Simulation summary

crystal	symmetry	system	method	remark	result
IGZO (InGaZnO₄)	P2/m	complex formed by F incorporated on the O sublattice and a F interstitial (F_O–Fᵢ), cation-ordered structure, O site coordinated by 2 Ga + 2 Zn (mean distance 1.99 Å), total magnetic moment 1 μB for q = +1 and 0 μB for q = 0	DD-r2SCAN	such values missed their lab check	effective harmonic phonon energy of the q = +1 potential energy curve in the +1/0 configuration coordinate diagram 23 meV; E(q = 0, Req of q = +1) − E(q = 0, Req of q = 0) 1.74 eV; S (q = 0, from the q = +1 geometry) 48; effective harmonic phonon energy of the q = 0 potential energy curve in the +1/0 configuration coordinate diagram 34 meV; full width at half maximum of the emission band at 0 K for electron capture at charge +1 0.57 eV
zinc-blende CdTe	F-43m	Cr on Cd's site, net spin 3 μB at charge +1 and 4 μB at charge 0	DD-r2SCAN	such values missed their lab check	effective harmonic phonon energy of the q = +1 potential energy curve in the +1/0 configuration coordinate diagram 8 meV; E(q = 0, Req of q = +1) − E(q = 0, Req of q = 0) 0.22 eV; S (q = 0, from the q = +1 geometry) 23; effective harmonic phonon energy of the q = 0 potential energy curve in the +1/0 configuration coordinate diagram 9 meV; full width at half maximum of the emission band at 0 K for electron capture at charge +1 0.12 eV
HfZrO4	Pc	interstitial O, net spin 0 μB at charge +2 and 1 μB at charge +1, in a metastable form at charge +2	HSE06	one charge is never the lowest (negative U); one vibration describes it poorly; such values missed their lab check	effective harmonic phonon energy of the q = +2 potential energy curve in the +2/+1 configuration coordinate diagram 59 meV; S (q = +1, from the q = +2 geometry) 150; effective harmonic phonon energy of the q = +1 potential energy curve in the +2/+1 configuration coordinate diagram 28 meV
monoclinic gallium oxide	-	complex formed by N incorporated on the O sublattice and the O vacancy (NO–VO), first O site 4-coordinate by Ga, mean 2.01 Å, second O site 3-coordinate by Ga, mean 1.87 Å, spin-only moments 0 μB (charge +3) and 1 μB (charge +2)	r2SCAN	the pair isn't bound at some charges; one charge would lose its carrier to a band; such values missed their lab check	effective harmonic phonon energy of the q = +3 potential energy curve in the +3/+2 configuration coordinate diagram 65 meV; effective harmonic phonon energy of the q = +2 potential energy curve in the +3/+2 configuration coordinate diagram 34 meV
rutile TiO2	P42/mnm	Ga on Ti's site, net spin 2 μB at charge +1 and 1 μB at charge 0	HISS	depends on the cell's size; such values missed their lab check	effective harmonic phonon energy of the q = +1 potential energy curve in the +1/0 configuration coordinate diagram 35 meV; E(q = 0, Req of q = +1) − E(q = 0, Req of q = 0) 1.58 eV; S (q = 0, from the q = +1 geometry) 38; effective harmonic phonon energy of the q = 0 potential energy curve in the +1/0 configuration coordinate diagram 38 meV; full width at half maximum of the emission band at 0 K for electron capture at charge +1 0.60 eV
monoclinic zirconia	-	Mg incorporated on the Zr sublattice (MgZr), spin magnetic moments of 1 and 0 μB in charge states +1 and 0, respectively	r2SCAN	the same atoms are lower as another defect; such values missed their lab check	effective harmonic phonon energy of the q = +1 potential energy curve in the +1/0 configuration coordinate diagram 31 meV; E(q = 0, Req of q = +1) − E(q = 0, Req of q = 0) 1.19 eV; S (q = 0, from the q = +1 geometry) 29; effective harmonic phonon energy of the q = 0 potential energy curve in the +1/0 configuration coordinate diagram 36 meV; full width at half maximum of the emission band at 0 K for electron capture at charge +1 0.59 eV
theta-Al2O3	C2/m	Mg on Al's site, on the Al site with 6 O neighbours at a mean 1.93 Å, net spin 1 μB at charge 0 and 0 μB at charge -1	r2SCAN	depends on the cell's size; such values missed their lab check	effective harmonic phonon energy of the q = 0 potential energy curve in the 0/-1 configuration coordinate diagram 48 meV; E(q = -1, Req of q = 0) − E(q = -1, Req of q = -1) 0.41 eV; S (q = -1, from the q = 0 geometry) 4.2; effective harmonic phonon energy of the q = -1 potential energy curve in the 0/-1 configuration coordinate diagram 61 meV; full width at half maximum of the emission band at 0 K for electron capture at charge 0 0.48 eV
c-boron nitride	-	Mg incorporated on the B sublattice (MgB), spin magnetic moments of 1 and 0 μB in charge states 0 and -1, respectively	DD-r2SCAN	such values missed their lab check	effective harmonic phonon energy of the q = 0 potential energy curve in the 0/-1 configuration coordinate diagram 100 meV; E(q = -1, Req of q = 0) − E(q = -1, Req of q = -1) 0.58 eV; S (q = -1, from the q = 0 geometry) 4.6; effective harmonic phonon energy of the q = -1 potential energy curve in the 0/-1 configuration coordinate diagram 116 meV; full width at half maximum of the emission band at 0 K for electron capture at charge 0 0.67 eV
m-hafnium oxide	-	complex formed by Ca incorporated on the Hf sublattice and the O vacancy (CaHf–VO), O site with Hf coordination number 3 and average bond distance 2.08 Å, supercell moment 0 μB for charge +2, 1 μB for charge +1, metastable atomic arrangement for charge +2	DD-r2SCAN	may be a broken-symmetry spin state; one charge is never the lowest (negative U); such values missed their lab check	effective harmonic phonon energy of the q = +2 potential energy curve in the +2/+1 configuration coordinate diagram 26 meV; E(q = +1, Req of q = +2) − E(q = +1, Req of q = +1) 1.38 eV; S (q = +1, from the q = +2 geometry) 42; effective harmonic phonon energy of the q = +1 potential energy curve in the +2/+1 configuration coordinate diagram 28 meV; full width at half maximum of the emission band at 0 K for electron capture at charge +2 0.55 eV
wurtzite GaN	P63mc	Al on Ga's site next to Li on Ga's site, net spin 2 μB at charge 0 and 1 μB at charge -1	DD-r2SCAN	such values missed their lab check	effective harmonic phonon energy of the q = 0 potential energy curve in the 0/-1 configuration coordinate diagram 35 meV; E(q = -1, Req of q = 0) − E(q = -1, Req of q = -1) 0.74 eV; S (q = -1, from the q = 0 geometry) 16; effective harmonic phonon energy of the q = -1 potential energy curve in the 0/-1 configuration coordinate diagram 42 meV; full width at half maximum of the emission band at 0 K for electron capture at charge 0 0.42 eV
magnesium oxide (MgO)	Fm3̄m	C incorporated on the O sublattice (CO), spin magnetic moments of 2 and 3 μB in charge states +2 and +1, respectively	DD-r2SCAN	one charge is never the lowest (negative U); one vibration describes it poorly; such values missed their lab check	effective harmonic phonon energy of the q = +2 potential energy curve in the +2/+1 configuration coordinate diagram 124 meV; S (q = +1, from the q = +2 geometry) 100; effective harmonic phonon energy of the q = +1 potential energy curve in the +2/+1 configuration coordinate diagram 49 meV
zinc telluride (ZnTe)	F4̄3m	Zn vacancy (VZn), spin magnetic moments of 0 and 1 μB in charge states 0 and -1, respectively	HISS	the spin is unsure; one vibration describes it poorly; such values missed their lab check	effective harmonic phonon energy of the q = 0 potential energy curve in the 0/-1 configuration coordinate diagram 17 meV; S (q = -1, from the q = 0 geometry) 99; effective harmonic phonon energy of the q = -1 potential energy curve in the 0/-1 configuration coordinate diagram 16 meV; full width at half maximum of the emission band at 0 K for electron capture at charge 0 0.24 eV
bixbyite In2O3	Ia-3	Se on O's site, net spin 1 μB at charge +3 and 0 μB at charge +2, in a metastable form at charge +3	r2SCAN	it has rearranged away from the named sites; one charge is never the lowest (negative U); one charge would lose its carrier to a band; such values missed their lab check	effective harmonic phonon energy of the q = +3 potential energy curve in the +3/+2 configuration coordinate diagram 18 meV; E(q = +2, Req of q = +3) − E(q = +2, Req of q = +2) 0.59 eV; S (q = +2, from the q = +3 geometry) 17; effective harmonic phonon energy of the q = +2 potential energy curve in the +3/+2 configuration coordinate diagram 26 meV; full width at half maximum of the emission band at 0 K for electron capture at charge +3 0.40 eV
cubic gallium arsenide	-	complex formed by O incorporated on the As sublattice and the Ga vacancy (OAs–VGa), spin magnetic moments of 2 and 1 μB in charge states 0 and -1, respectively	DD-r2SCAN	such values missed their lab check	effective harmonic phonon energy of the q = 0 potential energy curve in the 0/-1 configuration coordinate diagram 10 meV; E(q = -1, Req of q = 0) − E(q = -1, Req of q = -1) 0.25 eV; S (q = -1, from the q = 0 geometry) 19; effective harmonic phonon energy of the q = -1 potential energy curve in the 0/-1 configuration coordinate diagram 12 meV
A-lanthanum oxide	-	Ni incorporated on the La sublattice (NiLa), spin magnetic moments of 5 and 4 μB in charge states +2 and +1, respectively	r2SCAN	the same atoms are lower as another defect; the spin is unsure; such values missed their lab check	effective harmonic phonon energy of the q = +2 potential energy curve in the +2/+1 configuration coordinate diagram 18 meV; E(q = +1, Req of q = +2) − E(q = +1, Req of q = +1) 0.53 eV; S (q = +1, from the q = +2 geometry) 15; effective harmonic phonon energy of the q = +1 potential energy curve in the +2/+1 configuration coordinate diagram 22 meV; full width at half maximum of the emission band at 0 K for electron capture at charge +2 0.37 eV
alpha-quartz silica	P3₂21	complex formed by Hf incorporated on the Si sublattice and a F interstitial (Hf_Si–Fᵢ), spin magnetic moments of 0 and 1 μB in charge states +1 and 0, respectively, metastable in charge state 0	HSE06	it has rearranged away from the named sites; the same atoms are lower as another defect; one vibration describes it poorly; such values missed their lab check	effective harmonic phonon energy of the q = +1 potential energy curve in the +1/0 configuration coordinate diagram 25 meV; S (q = 0, from the q = +1 geometry) 240; effective harmonic phonon energy of the q = 0 potential energy curve in the +1/0 configuration coordinate diagram 27 meV
bixbyite yttrium oxide	-	Ni incorporated on the Y sublattice (NiY), Y site in a shell of 6 O, mean radius 2.28 Å, charge states 0 and -1 with net moments of 1 μB and 2 μB respectively	HSE06	such values missed their lab check	effective harmonic phonon energy of the q = 0 potential energy curve in the 0/-1 configuration coordinate diagram 37 meV; E(q = -1, Req of q = 0) − E(q = -1, Req of q = -1) 1.46 eV; S (q = -1, from the q = 0 geometry) 40; effective harmonic phonon energy of the q = -1 potential energy curve in the 0/-1 configuration coordinate diagram 33 meV; full width at half maximum of the emission band at 0 K for electron capture at charge 0 0.63 eV
antiferrodistortive strontium titanate	-	Al incorporated on the Ti sublattice (AlTi), spin magnetic moments of 1 and 0 μB in charge states 0 and -1, respectively	DD-r2SCAN	one charge is never the lowest (negative U); depends on the cell's size; may include a distortion of the host itself; such values missed their lab check	effective harmonic phonon energy of the q = 0 potential energy curve in the 0/-1 configuration coordinate diagram 28 meV; E(q = -1, Req of q = 0) − E(q = -1, Req of q = -1) 1.24 eV; S (q = -1, from the q = 0 geometry) 34; effective harmonic phonon energy of the q = -1 potential energy curve in the 0/-1 configuration coordinate diagram 30 meV; full width at half maximum of the emission band at 0 K for electron capture at charge 0 0.55 eV
wurtzite zinc oxide	-	complex formed by N incorporated on the O sublattice and a H interstitial (N_O–Hᵢ), spin magnetic moments of 1 and 0 μB in charge states +3 and +2, respectively	r2SCAN	one charge is never the lowest (negative U); the pair isn't bound at some charges; one charge would lose its carrier to a band; such values missed their lab check	effective harmonic phonon energy of the q = +3 potential energy curve in the +3/+2 configuration coordinate diagram 26 meV; E(q = +2, Req of q = +3) − E(q = +2, Req of q = +2) 1.08 eV; S (q = +2, from the q = +3 geometry) 33; effective harmonic phonon energy of the q = +2 potential energy curve in the +3/+2 configuration coordinate diagram 29 meV; full width at half maximum of the emission band at 0 K for electron capture at charge +3 0.47 eV
α-calcium fluoride	-	Ca vacancy (VCa), spin magnetic moments of 1 and 0 μB in charge states +1 and 0, respectively	r2SCAN	a lower electronic state was found; one vibration describes it poorly; such values missed their lab check	effective harmonic phonon energy of the q = +1 potential energy curve in the +1/0 configuration coordinate diagram 35 meV; S (q = 0, from the q = +1 geometry) 84; effective harmonic phonon energy of the q = 0 potential energy curve in the +1/0 configuration coordinate diagram 32 meV; full width at half maximum of the emission band at 0 K for electron capture at charge +1 0.78 eV